Calculated properties

* Co7Ge2 [P2_1/m, #11]: r2SCAN meta-GGA bulk modulus 185 GPa
* Ru6TaV3 [P2_1/m, #11]: r2SCAN meta-GGA net moment 0.00 μB/atom
* KNbO3 [P4mm]: the study of doping limits (r²SCAN, against HSE06's band edges) p-type doping limit above the valence-band top 1.11 eV, n-type doping limit below the conduction-band bottom -1.44 eV
* As3GeNi3Rh3 [P-6m2, #187]: r2SCAN meta-GGA volume 15.1 Å³/atom
* Li6Cu4Be5HfSn4S20 [I-4]: r²SCANh calculated band gap 2.69 eV
* barium tritelluride (BaTe3) [P-42_1m, #113]: r²SCAN+rVV10 energy of formation -1.08 eV/atom
* Mg5Pd2Pt4Hg [P4/mmm]: r2SCAN meta-GGA density 11.53 g/cm³, energy above competing phases 15 meV/atom, cohesive energy 4.10 eV/atom, states at Fermi level 0.20 per eV per atom
* Sc2Te2Se [Fddd]: r2SCAN meta-GGA density 5.00 g/cm³, energy above competing phases 11 meV/atom, cohesive energy 4.63 eV/atom
* In2N4Ti3 [P-3m1, #164]: DFT-LDA shear modulus 78 GPa, Young's modulus 200 GPa
* BaSrZrO4 [P-421m]: r2SCAN meta-GGA density 5.56 g/cm³, energy above competing phases 31 meV/atom, cohesive energy 6.36 eV/atom
* TiTaVCo3Ge2Bi [Cm]: HSE06 hybrid DFT calculated band gap 1.49 eV
* Na2WO4 [P-1]: r2SCAN meta-GGA energy of formation -2.31 eV/atom; vs measured: Na2WO4 (Fd-3m): formation enthalpy = -370.2 kcal/mol (298 K)
* B2 VRu [Pm-3m]: r2SCAN meta-GGA bulk modulus 250 GPa
* Li2Al2W3TeO16 [Cmm2]: DD-r²SCANH with spin-orbit coupling calculated band gap 3.79 eV
* MgC2 [P42/mnm]: r2SCAN meta-GGA volume 12.7 Å³/atom
* Nb2O4Sr [Pnma, #62]: r2SCAN meta-GGA shear modulus 86 GPa, Young's modulus 222 GPa